Simulation summary

| Crystal | Case | Theory | Remark | Segregation energy ΔE_seg from a bulk Mo substitutional site (negative if bound) [eV] |
|---|---|---|---|---|
| Pt at the (530)[001] Σ17 symmetric tilt GB in bcc Mo | solute swapped for a Mo atom 2.6 Å from the plane of the boundary, one per 0.87 nm² of boundary area | r²SCAN | this method missed its lab check | -0.48 |